First-principles data

At the DFT (LDA) level, Co3 Nb1 Si2 (P4/mmm, no. 123) shows an average DOS within approximately ±0.2 eV of the Fermi level of 0.775 states/eV per atom.
According to MN15-L, alpha-tantalum hemicarbide has an average DOS within approximately ±0.2 eV of the Fermi level of 0.229 states/eV per atom.
According to TM, Ag2 Co1 Sc3 (P4/mmm, no. 123) has an average DOS within approximately ±0.2 eV of the Fermi level of 0.735 states/eV per atom, a spin polarization near the Fermi level of 6.81 % and a largest single-site spin moment (m_max) of 0.944 Bohr magnetons.
At the GFN1-xTB (tight binding) level, Ge3SiC4 (Pm) (remark: doubtful: it relaxed to a cell whose proportions differ from the given one's by over 8%) shows an average DOS within approximately ±0.2 eV of the Fermi level of 0.243 states/eV per atom.
According to hybrid DFT (HSE06), Nb8 Re1 (I4/mmm, no. 139) (pressure: 4 GPa) has an average DOS within approximately ±0.2 eV of the Fermi level of 0.920 states/eV per atom.
According to hybrid DFT (HSE06), Ag6 Ca1 Ge2 (P4/mmm, no. 123) ((001)-plane biaxial strain: +2%, cell clamped out of plane) has an average DOS within approximately ±0.2 eV of the Fermi level of 0.235 states/eV per atom, an E_strain of 7.234 meV per atom and an average in-plane stress (σ_xx + σ_yy)/2 (tensile > 0) of 2.752 GPa.
At the DFT (LDA) level, Ca1 Cu1 Fe1 Ge2 (I-4m2, no. 119) (remark: not the ground state) shows an average DOS within approximately ±0.2 eV of the Fermi level of 0.754 states/eV per atom, a spin polarization near the Fermi level of -28.77 % and a largest single-site spin moment (m_max) of 1.692 Bohr magnetons.
According to GAM, HgGaSe2 (I4/mcm) has an average DOS within approximately ±0.2 eV of the Fermi level of 0.575 states/eV per atom.
According to r²SCAN+D3(BJ), S2 Se2 Te2 Ti3 (P3m1, no. 156) has an average DOS within approximately ±0.2 eV of the Fermi level of 0.326 states/eV per atom.
At the SCAN level, Pb1 Te2 Zn1 (R-3m, no. 166) (pressure: 1.5 GPa) shows an average DOS within approximately ±0.2 eV of the Fermi level of 0.172 states/eV per atom and a Fermi velocity averaged over the Fermi surface of 5.957 10⁵ m/s.
According to hybrid DFT (HSE06), Al2 La1 Pd2 (P4/nmm, no. 129) ((001)-plane biaxial strain: +1.5%, cell clamped out of plane) has an average DOS within approximately ±0.2 eV of the Fermi level of 0.484 states/eV per atom, an E_strain of 5.517 meV per atom and an average in-plane stress (σ_xx + σ_yy)/2 (tensile > 0) of 2.988 GPa.
According to r²SCAN+SOC, Re7 V2 (P-3m1, no. 164) (biaxially strained by -0.8% in the (0001) plane) has an average DOS within approximately ±0.2 eV of the Fermi level of 0.741 states/eV per atom, an E_strain of 3.724 meV per atom and an average in-plane stress (σ_xx + σ_yy)/2 (tensile > 0) of -5.231 GPa.
According to DFT (r2SCAN), In1 Pd2 Pt6 (Imm2, no. 44) (biaxially strained by +1.5% in the (100) plane) has an average DOS within approximately ±0.2 eV of the Fermi level of 0.960 states/eV per atom, an E_strain of 3.629 meV per atom and an average in-plane stress (σ_xx + σ_yy)/2 (tensile > 0) of 2.327 GPa.
According to DFT (LDA), Ga1 Mn1 Nb1 (P63/mmc, no. 194) has an average DOS within approximately ±0.2 eV of the Fermi level of 0.787 states/eV per atom, a VRH shear modulus G of 74.86 GPa, an E_VRH of 197.7 GPa, a single-crystal elastic constant C11 of 305.5 GPa, a single-crystal elastic constant C12 of 147.9 GPa and a single-crystal elastic constant C13 of 103.4 GPa.
According to DFT (r2SCAN), Ge2 Hf1 Mo2 Ta1 (P4mm, no. 99) has an average DOS within approximately ±0.2 eV of the Fermi level of 0.669 states/eV per atom.
According to EV93, rock-salt HgS (Fm-3m) has an average DOS within approximately ±0.2 eV of the Fermi level of 0.444 states/eV per atom and a Fermi velocity averaged over the Fermi surface of 4.818 10⁵ m/s.
At the DFT-PBEsol level, Nb (Pm-3n) shows an average DOS within approximately ±0.2 eV of the Fermi level of 1.424 states/eV per atom.
At the HLE17 level, CaNiSn (P4/nmm) (+1% uniaxial strain along [001]) shows an average DOS within approximately ±0.2 eV of the Fermi level of 0.731 states/eV per atom.
At the HSE12s+SOC level, In1 Ru2 Y3 (P4/mmm, no. 123) shows an average DOS within approximately ±0.2 eV of the Fermi level of 0.432 states/eV per atom.
At the DFT (r2SCAN) level, Mg2 Pt3 Sc2 (R-3m, no. 166) (biaxially strained by -1.5% in the (0001) plane) shows an average DOS within approximately ±0.2 eV of the Fermi level of 0.509 states/eV per atom, an E_strain of 5.297 meV per atom and an average in-plane stress (σ_xx + σ_yy)/2 (tensile > 0) of -3.071 GPa.
At the SCAN level, In1 Mn1 Pt6 (P4/mmm, no. 123) (under +5.4% shear between [110] and [001]) shows an average DOS within approximately ±0.2 eV of the Fermi level of 0.686 states/eV per atom, a spin polarization near the Fermi level of 17.19 %, a largest single-site spin moment (m_max) of 3.989 Bohr magnetons, an E_strain of 11.89 meV per atom and a shearing stress of 4.824 GPa.
According to DFT (r2SCAN), Al2 Co2 Cu1 Ti1 (Amm2, no. 38) has an average DOS within approximately ±0.2 eV of the Fermi level of 0.471 states/eV per atom.
According to LAK, Ge1 Pd3 Se5 (R3, no. 146) has an average DOS within approximately ±0.2 eV of the Fermi level of 0.316 states/eV per atom.
At the TPSS level, Mn4 Mo1 Ti1 (F-43m, no. 216) (remark: doubtful: the average over energy may be far from the value at the Fermi level itself, and can even change the other way) shows an average DOS within approximately ±0.2 eV of the Fermi level of 1.555 states/eV per atom.
At the DFT (r2SCAN) level, C4 Ta3 V1 (Pm-3m, no. 221) ([001] axis strained uniaxially by -0.8%) shows an average DOS within approximately ±0.2 eV of the Fermi level of 0.434 states/eV per atom, an E_strain of 1.102 meV per atom and a uniaxial stress (tension positive) of -4.559 GPa.
At the PBEsol+SOC level, NdIrP (I41md) shows an average DOS within approximately ±0.2 eV of the Fermi level of 1.994 states/eV per atom, a largest single-site spin moment (m_max) of 2.898 Bohr magnetons and a maximum on-site orbital magnetic moment (absolute value) of 1.974 Bohr magnetons.
According to DFT (r2SCAN), Ir8 Mg1 (I4/mmm, no. 139) has an average DOS within approximately ±0.2 eV of the Fermi level of 0.954 states/eV per atom.
According to BLYP, Al1 Ga1 Sb5 Tl3 (Imm2, no. 44) (biaxially strained by +1.6% in the (010) plane) has an average DOS within approximately ±0.2 eV of the Fermi level of 0.079 states/eV per atom.
According to WC, Hf1 In1 Sc2 (P4/mmm, no. 123) has an average DOS within approximately ±0.2 eV of the Fermi level of 0.969 states/eV per atom, a Fermi velocity averaged over the Fermi surface of 3.138 10⁵ m/s, a VRH shear modulus G of 44.61 GPa, an E_VRH of 113.0 GPa, a single-crystal elastic constant C11 of 142.5 GPa and a single-crystal elastic constant C12 of 28.88 GPa.
According to DFT (LDA), Bi1 Ge1 Sc1 Te2 Y3 (Pm, no. 6) has an average DOS within approximately ±0.2 eV of the Fermi level of 0.331 states/eV per atom.
According to DFT-PBEsol, Sc3FeGa3Ge2 (P-62m) has an average DOS within approximately ±0.2 eV of the Fermi level of 0.366 states/eV per atom.
According to hybrid DFT (HSE06), TiV4Cr (F-43m) has an average DOS within approximately ±0.2 eV of the Fermi level of 1.148 states/eV per atom.